DFT results

## Gd₄Zr₃O₁₂ (P1, triclinic)
DFT-r2SCAN results
conduction-band effective mass: 3.10 m_0

## SrCeV2O8 (I-4m2)
DFT-r2SCAN results
conduction-band effective mass: 28.00 m_0

## InGaTiF₆ (C2, monoclinic)
r²SCAN+U results
conduction-band effective mass: 15.00 m_0

## Lu(SeO₃)Cl (Pnma, orthorhombic)
DFT-r2SCAN results
conduction-band effective mass: 3.90 m_0

## TlGeIrO₆ (P3̄1c, trigonal)
DFT-r2SCAN results
conduction-band effective mass: 1.10 m_0

## CsSbO₃ (R3̄, rhombohedral)
DFT-r2SCAN results
conduction-band effective mass: 0.45 m_0

## Sr(OH)₂·H₂O (Pmc2₁, orthorhombic)
r²SCAN+rVV10 results
conduction-band effective mass: 0.51 m_0

## KCeTeBr₂ (Cmcm, orthorhombic)
r²SCAN+rVV10 results
conduction-band effective mass: 0.55 m_0

## Au₃VSe₄ (P4̄3m, cubic)
r²SCAN+rVV10 results
conduction-band effective mass: 2.60 m_0

## CsLiPtCl6 (P312)
r²SCAN+rVV10 results
conduction-band effective mass: 8.10 m_0

## K2TiI2Cl4 (I4/mmm)
r²SCAN+rVV10 results
conduction-band effective mass: 2.90 m_0

## LiNiPO4 (Cmcm)
r²SCAN+U results
conduction-band effective mass: 4.00 m_0

## C7H14AgF3O3S4Si (P21)
r²SCAN+rVV10 results
conduction-band effective mass: 6.50 m_0

## Li₃ReH₆ (Cmc2₁, orthorhombic)
DFT-r2SCAN results
conduction-band effective mass: 1.00 m_0

## CaMnP₂O₇ (P2₁/c, monoclinic)
r²SCAN+U results
conduction-band effective mass: 0.52 m_0

## SrEuGe₂N₄ (I4̄, tetragonal)
DFT-r2SCAN results
conduction-band effective mass: 0.31 m_0

## Tl₂YPuS₄ (P2/m, monoclinic)
r²SCAN+rVV10 results
conduction-band effective mass: 7.90 m_0

## FrZnCmS₃ (Cmcm, orthorhombic)
r²SCAN+rVV10 results
conduction-band effective mass: 1.20 m_0

## LiDyTe₂ (P3̄m1, trigonal)
r²SCAN+rVV10 results
conduction-band effective mass: 0.49 m_0

## TlHgCl₃ (Pnma, orthorhombic)
r²SCAN+rVV10 results
conduction-band effective mass: 0.89 m_0

## C8H22I6N2 (P-1)
r²SCAN+rVV10 results
conduction-band effective mass: 2.20 m_0

## C₆H₁₁ClNO₂Rh (P1̄, triclinic)
r²SCAN+rVV10 results
conduction-band effective mass: 7.50 m_0

## LiLa2ScS5 (Cmc21)
DFT-r2SCAN results
conduction-band effective mass: 0.59 m_0

## La₂PuO₆ (Immm, orthorhombic)
DFT-r2SCAN results
conduction-band effective mass: 2.30 m_0